DFT results

Na2Te4O9 (P-1, triclinic) by DFT-r2SCAN -> gap slope with pressure -108 meV/GPa, computed gap slope with log volume 2.84 eV, computed least direct gap slope with log volume 2.98 eV, hydrostatic bulk modulus 26.4 GPa